Calculated properties

Q: What does r2SCAN+rVV10 give for clean CoSi₂(111) (Si-Co-Si trilayer at the surface) after uptake of 3.6 Br/nm² (1.10 nm² surface cell) (remark: from a provisional projection)?
A: The mean ICOHP of the intact Si–Co back bonds before modification, for surface Si bonded to 1 Br of the added atoms is -2.43 eV and the ⟨ICOHP⟩ of intact Si–Co backbonds, after modification, surface Si with 1 added Br is -2.26 eV.